the reaction C2H6* → 2 CH3* on Ir(100) / RPBE//rev-vdW-DF2 (remark: only an estimate, as no saddle converged) / apparent activation energy relative to the gas-phase reactant: 1.94 eV
CH3CH2I(a) → CH2CH2I(a) + H(a) on Ru(0001) precovered with 1.3 2,4-dimethylpentadienyl/nm², 1.59 nm² cell, dmpd: 2,4-dimethylpentadienyl / r²SCAN+rVV10//rev-vdW-DF2 (remark: the same calculation in rev-vdW-DF2 missed its lab check on clean surfaces' barriers; any barrier to entering the layer is left out; the saddle is mainly another motion than the bond's breaking; a reactant or product has no intact minimum; further bonds break past the saddle) / apparent activation energy relative to the gas-phase reactant: -1.30 eV